Computed values

| Compound | Space group | Case | Functional | Remark | HSE06-D4 Ead of H [eV] |
|---|---|---|---|---|---|
| MgCd7O8 | P3m1 | (10-10) surface | the study of adsorption in HSE06+D4 (starting from r2SCAN's structures) | - | -0.93 |
| Ag2HgGeSeS3 | Cm, monoclinic | (010) surface plane | the study of adsorption in HSE06+D4 (starting from r2SCAN+rVV10's structures) | at this coverage | 0.77 |